Simulation summary

- P63/mmc WS2(0001) on R-3c LaAlO3(0001): r2SCAN+rVV10 work of separation 0.38 J m⁻², shortest interfacial contact distance 2.99 Å, interfacial dipole 0.03 eV